Simulation summary

Compound; Symmetry; Case; Functional; Remark; Result
Al2B2N3As; Cm; -; DFT-PBEsol; -; V/N 12.3 Å³ per atom
ordered CdS₀.₂₅Se₀.₇₅; Pmm2, orthorhombic; -; hybrid DFT (HSE06); -; "calculated widest gap in the density of states around EF 1.576 eV; calculated occupied-unoccupied gap 1.576 eV"
Cu₄Ni₄Rh(100) slab; I4/mmm, tetragonal; 7.6 Å thin film; r²SCAN+rVV10; -; "DOS near EF (about ±0.2 eV) 0.722 states/eV per atom; spin polarisation of the electronic states near the Fermi level -60.09 %; max. atomic spin moment ms 0.930 μB"
In₂PtSc(100) slab; I4/mmm, tetragonal; 9.0 Å thin film; hybrid DFT (HSE06); -; work function Φ 4.05 eV
SnZn₃Sr₂Ge₄; P-4m2, tetragonal; -; DFT (r2SCAN); -; DOS near EF (about ±0.4 eV) 0.193 states/eV per atom
AlAu₄Pd(010) slab; Amm2, orthorhombic; 6.0 Å thin film; N12; doubtful; work function Φ 4.47 eV
Cu₃Ag₇(101) slab; P4/mmm, tetragonal; 8.4 Å thin film; DFT (r2SCAN); -; surface energy per unit area 1.25 J/m^2
Ti2SnN; R3m; (11-20) surface, 4.6 Å film; DFT (r2SCAN); -; surface energy per unit area 1.61 J/m^2
Zr₃Sb₄; I4/mmm, tetragonal; Si_Sb (next to 4 Sb and 6 Zr), dopant: Si, 25%; vdW-DF2; -; DOS near EF (about ±0.4 eV) 0.687 states/eV per atom
W₄MoAl₂; R-3m, rhombohedral; -; EAM (force field); -; "elastic modulus C44 76.54 GPa; ω_max(Γ) of the simulation cell 287.0 1/cm; excess enthalpy over a mechanical mixture of R-3m Al₂W₅ and R-3m Al₂Mo₅ -37.68 meV atom⁻¹; Poisson's ratio (Voigt–Reuss–Hill average) 0.314; isotropic aggregate VP 5.008 km/s; vt (polycrystal) 2.608 km/s"
Bi₂AsS₂(010) slab; C2/m, monoclinic; 4.0 Å thin film; HISS; doubtful: it includes the strain energy of another functional's geometry; surface energy per unit area 0.34 J/m^2
Ag₃Te₂(001) slab; P-42₁m, tetragonal; 15.4 Å thin film; DFT (r2SCAN); -; calculated band gap Eg 0.00 eV